Simulation summary

Within GGA-PBE, TaScO4 (Cmc21, no. 36) (+1.6% biaxial strain in (100), no Poisson relaxation) is found to have a mean distance to the nearest neighbour of 1.975 Å, a shortest distance from O to its first shell of neighbours of 1.851 Å and a longest distance from O to its first shell of neighbours of 2.271 Å.

Within DFT-LDA, HfN (Fm-3m, no. 225) (cell parameters taken from TiN) is found to have a mean distance to the nearest neighbour of 2.088 Å and a mean distance from the Hf site to its 6 nearest neighbours of 2.088 Å.

ferruccite (NaBF4) (Cmcm) (+2% biaxial strain in the (001) plane, other dimensions held) was studied in GGA-PBE, where its mean distance to the nearest neighbour equals 1.572 Å, its shortest distance from B to its first shell of neighbours equals 1.416 Å and its longest distance from B to its first shell of neighbours equals 1.423 Å.

Within GGA-PBE, RuHfN2 (P-6m2, no. 187) (cell parameters taken from HfZrN2) is found to have a mean distance to the nearest neighbour of 2.280 Å and a mean distance from the Ru site to its 6 nearest neighbours of 2.300 Å.

When Ni (Fm-3m) is measured, a = 3.52 Å (fcc, 298 K). Within GGA-PBE, Ni (Fm-3m, no. 225) is found to have a mean distance to the nearest neighbour of 2.489 Å, a lattice constant a of 3.520 Å and a mean distance from the Ni site to its 12 nearest neighbours of 2.489 Å.

Within r²SCAN, ZrPbO3 (I4/m, no. 87) (cell parameters taken from PbTiO3) is found to have a mean distance to the nearest neighbour of 2.022 Å and a mean distance from the Zr site to its 4 nearest neighbours of 1.986 Å.

Within GGA-PBE, Al2Nb3Mo3C4 (P-3m1, no. 164) (-1.5% axial strain along [11-20] at fixed cross-section) is found to have a mean distance to the nearest neighbour of 2.250 Å, a shortest distance from Al to its first shell of neighbours of 2.787 Å and a longest distance from Al to its first shell of neighbours of 3.069 Å.

Within GGA-PBE, CuAu-type InMg (+2% biaxial strain in (110), no Poisson relaxation) is found to have a mean distance to the nearest neighbour of 3.228 Å, a shortest distance from Mg to its first shell of neighbours of 3.228 Å and a longest distance from Mg to its first shell of neighbours of 3.291 Å.

Within r²SCAN, Sn2SiGeO8 (Pmmm, no. 47) (+1% axial strain along [100] at fixed cross-section) is found to have a mean distance to the nearest neighbour of 1.908 Å, a shortest distance from Sn to its first shell of neighbours of 1.972 Å and a longest distance from Sn to its first shell of neighbours of 2.064 Å.

Al8Te2Se5S (Pm, no. 6) (cell parameters taken from Ga8Te2Se5S) was studied in PBE+D3(BJ), where its mean distance to the nearest neighbour equals 2.466 Å and its mean distance from the Al site to its 4 nearest neighbours equals 2.512 Å.

Within r²SCAN, SnSe2 (I-42d) (on the lattice of SnS2) is found to have a mean distance to the nearest neighbour of 2.528 Å and a mean distance from the Se site to its 2 nearest neighbours of 2.528 Å.

A sheet of ReMoS2Se2 (+1% biaxial strain in its plane) was studied in GGA-PBE, where its mean distance to the nearest neighbour equals 2.440 Å, its height between the outermost atoms equals 3.380 Å, its shortest distance from S to its first shell of neighbours equals 2.374 Å and its longest distance from S to its first shell of neighbours equals 2.484 Å.

Within GGA-PBE, Al3Ta (I4/mmm, no. 139) (cell parameters taken from VAl3) is found to have a mean distance to the nearest neighbour of 2.664 Å and a mean distance from the Ta site to its 12 nearest neighbours of 2.758 Å.

Sn3Ir2Fe (Cmmm, no. 65) (cell parameters taken from FeCo2Sn3) was studied in GGA-PBEsol, where its mean distance to the nearest neighbour equals 2.574 Å and its mean distance from the Ir site to its 10 nearest neighbours equals 2.613 Å.

rock-salt LaP ([110], [001] shear strain component = +3.6%) was studied in GGA-PBEsol, where its mean distance to the nearest neighbour equals 2.989 Å, its shortest distance from P to its first shell of neighbours equals 2.989 Å and its longest distance from P to its first shell of neighbours equals 2.989 Å.

RbF (Fm-3m) (on the lattice of CsF) was studied in GGA-PBE, where its mean distance to the nearest neighbour equals 3.056 Å and its mean distance from the Rb site to its 6 nearest neighbours equals 3.056 Å.

Within GGA-PBEsol, AlGa3In2Sb6 (Pmm2, no. 25) (+2.4% biaxial strain in (100), no Poisson relaxation) is found to have a mean distance to the nearest neighbour of 2.729 Å, a shortest distance from In to its first shell of neighbours of 2.831 Å and a longest distance from In to its first shell of neighbours of 2.851 Å.

ScN (P63mc, no. 186) (cell parameters taken from InN) was studied in DFT-LDA, where its mean distance to the nearest neighbour equals 2.129 Å and its mean distance from the Sc site to its 4 nearest neighbours equals 2.141 Å.

Within GGA-PBE, TbCoGa5 (P4/mmm) (+3.6% biaxial strain in the (100) plane, other dimensions held) is found to have a mean distance to the nearest neighbour of 2.672 Å, a shortest distance from Co to its first shell of neighbours of 2.496 Å and a longest distance from Co to its first shell of neighbours of 2.559 Å.

Within GGA-PBE, a 2D sheet of ReMoV2S8 (ΔL/L0 = +4.5% along the in-plane direction orthogonal to a shortest lattice vector, other dimensions clamped) is found to have a mean distance to the nearest neighbour of 2.375 Å, a height between the outermost atoms of 3.002 Å, a shortest distance from S to its first shell of neighbours of 2.353 Å and a longest distance from S to its first shell of neighbours of 2.433 Å.

Within GGA-PBE, MgZn3S2Se2 (Pm) (+2.4% shear strain between [001] and [100]) is found to have a mean distance to the nearest neighbour of 2.412 Å, a shortest distance from Mg to its first shell of neighbours of 2.442 Å and a longest distance from Mg to its first shell of neighbours of 2.537 Å.

ordered GaTe0.5Se0.5 (P-6m2, no. 187) (-3% axial strain along [1-100] at fixed cross-section) was studied in PBE+D3(BJ), where its mean distance to the nearest neighbour equals 2.494 Å, its shortest distance from Te to its first shell of neighbours equals 2.615 Å and its longest distance from Te to its first shell of neighbours equals 2.626 Å.

SnS2 (Fd-3m, no. 227) (+2.25% biaxial strain in (001), no Poisson relaxation) was studied in GGA-PBE, where its mean distance to the nearest neighbour equals 2.605 Å, its shortest distance from Sn to its first shell of neighbours equals 2.605 Å and its longest distance from Sn to its first shell of neighbours equals 2.629 Å.

Fe2RuPb (Fm-3m) (on the lattice of Fe2RuGa) was studied in GGA-PBEsol, where its mean distance to the nearest neighbour equals 2.523 Å and its mean distance from the Pb site to its 8 nearest neighbours equals 2.523 Å.